RbAgCeBr5 (C2/c); r²SCAN+U; heat of formation -1.72 eV atom⁻¹
Ir2CuSn4 (#166); DFT (r2SCAN); heat of formation -0.19 eV atom⁻¹
HfTaFe4 (#216); DFT (r2SCAN); heat of formation -0.16 eV atom⁻¹
Rb2NaPuOF5 (#107); r²SCAN+U; heat of formation -3.25 eV atom⁻¹